scission of AlHCl* into AlCl* and H* on γ-TiAl(110) terminated by Al by RPBE//rev-vdW-DF2 (remark: no saddle was found on the path) -> E_a along the proposed path (from the adsorbed reactant) 0.15 eV
elementary step Ta(NH)Cl₃* → Ta(NH)Cl₂* + Cl* on the N-terminated (10-11) surface of ε-phase TaN by rev-vdW-DF2 (remark: this method missed its lab check; no saddle, as the path falls straight to the products; the top lies below the separated reactants or products) -> E_a along the proposed path (from the adsorbed reactant) -0.06 eV
Cp ligand loss from Al(N(CH₃)₂)(Cp)* to give Al(N(CH₃)₂)* and adsorbed Cp on Al/Ni-terminated NiAl(110) by rev-vdW-DF2 (remark: this method missed its lab check; no saddle was found on the path) -> E_a along the proposed path (from the adsorbed reactant) 0.96 eV
elementary step cyclo[CH(SiH₃)CHCHCHCH]* → cyclo[CH(SiH₂)CHCHCHCH]* + H* on the Ni/Si-terminated NiSi(111) surface by r2SCAN+rVV10//rev-vdW-DF2 (remark: the same calculation in rev-vdW-DF2 missed its lab check; no saddle, as the path falls straight to the products) -> E_a along the proposed path (from the adsorbed reactant) 0.30 eV, apparent activation energy along the proposed path, relative to the reactant in the gas phase -1.80 eV
loss of one Cl atom from adsorbed MoOCl₄ to the Mo(110) surface, leaving MoOCl₃* and Cl*, at an oxygen precoverage of 6.2 atoms per nm², slab area 1.12 × 10⁻¹⁴ cm² per cell by optB88-vdW//rev-vdW-DF2 (remark: the same calculation in rev-vdW-DF2 missed its lab check on clean surfaces' barriers; an adsorbed state may be short-lived; it may split as it lands; no saddle, as the path falls straight to the products) -> E_a along the proposed path (from the adsorbed reactant) 0.11 eV
reaction Ru(PhEt)(chd)* → Ru(PhEt)* + chd* on Ru(0001) precovered with 5.0 H per nm², 1.59 nm² cell, PhEt: ethylbenzene, chd: 1,3-cyclohexadiene by optB88-vdW//rev-vdW-DF2 (remark: the same calculation in rev-vdW-DF2 missed its lab check on clean surfaces' barriers; the search may have missed a lower arrangement of the layer; no saddle, and the path may rise further) -> E_a along the proposed path (from the adsorbed reactant) 2.99 eV, apparent activation energy along the proposed path, relative to the reactant in the gas phase 1.19 eV
surface decomposition of Rh(PF₃)* to Rh* + PF₃* over Rh(211) by rev-vdW-DF2 (remark: this method missed its lab check; no saddle, as the path falls straight to the products) -> E_a along the proposed path (from the adsorbed reactant) 0.11 eV
dissociation of adsorbed Co(CH₃N(CH₂)CH₂CH₂N(CH₃)CH₃)Cl₂ into adsorbed CoCl₂ and adsorbed CH₃N(CH₂)CH₂CH₂N(CH₃)CH₃ on Co/Si-terminated CoSi(100) by rev-vdW-DF2 (remark: this method missed its lab check; no saddle, as the path falls straight to the products) -> E_a along the proposed path (from the adsorbed reactant) 0.06 eV
the reaction Co(CO)3(NO)* → Co(CO)3* + NO* on Al/Co-terminated CoAl(110) by optB88-vdW//rev-vdW-DF2 (remark: the same calculation in rev-vdW-DF2 missed its lab check; the program warned about an electronic state; no saddle was found on the path) -> E_a along the proposed path (from the adsorbed reactant) 0.14 eV, apparent activation energy along the proposed path, relative to the reactant in the gas phase -2.73 eV
the reaction Mo((CH3)3CN)2(CH3NCH2)(N(CH3)2)* → Mo((CH3)3CN)2(N(CH3)2)* + CH3NCH2* on Mo/N-terminated β-Mo2N(001) by RPBE//rev-vdW-DF2 (remark: the program warned about an electronic state; no saddle, and the path may rise further) -> E_a along the proposed path (from the adsorbed reactant) 0.01 eV
decomposition of chemisorbed or physisorbed Ti(NH₂)I₃ to surface-bound Ti(NH₂)I₂ and I on N/Ti-terminated TiN(100) by optB88-vdW//rev-vdW-DF2 (remark: the same calculation in rev-vdW-DF2 missed its lab check; no saddle was found on the path) -> E_a along the proposed path (from the adsorbed reactant) 0.65 eV
reaction AlCpI2* → AlCpI* + I* on Al/Ir-terminated IrAl(110) by RPBE//rev-vdW-DF2 (remark: no saddle was found on the path) -> E_a along the proposed path (from the adsorbed reactant) 0.47 eV, apparent activation energy along the proposed path, relative to the reactant in the gas phase -1.21 eV
reaction Mo((CH3)3CN)(N(CH3)2)* → Mo(N(CH3)2)* + (CH3)3CN* on Si-terminated Mo5Si3(110) by rev-vdW-DF2 (remark: this method missed its lab check; a ligand is bound by another atom than usual; no saddle was found on the path) -> E_a along the proposed path (from the adsorbed reactant) 0.42 eV
reaction Zn(N(CH3)2)(C2H5)* → Zn(C2H5)* + N(CH3)2* on W(110) by optB88-vdW//rev-vdW-DF2 (remark: the same calculation in rev-vdW-DF2 missed its lab check; no saddle, as the path falls straight to the products; the top lies below the separated reactants or products) -> E_a along the proposed path (from the adsorbed reactant) -0.11 eV, apparent activation energy along the proposed path, relative to the reactant in the gas phase -2.94 eV
loss of one H from SiH₃OC(CH₃)(CHC(CH₃)(O))* to form SiH₂OC(CH₃)(CHC(CH₃)(O))* and H* on nickel (111) by optB88-vdW//rev-vdW-DF2 (remark: the same calculation in rev-vdW-DF2 missed its lab check; a lower, chelated state may have been missed; it probably has a faster way to split; no saddle was found on the path; further bonds break past the saddle) -> E_a along the proposed path (from the adsorbed reactant) 0.00 eV
SiH₂OC(CH₃)(CHC(CH₃)(O))* → SiHOC(CH₃)(CHC(CH₃)(O))* + H* on the Si-terminated PtSi(011) surface (b < a < c) by rev-vdW-DF2 (remark: this method missed its lab check; an earlier saddle may be higher; no saddle was found on the path) -> E_a along the proposed path (from the adsorbed reactant) 0.00 eV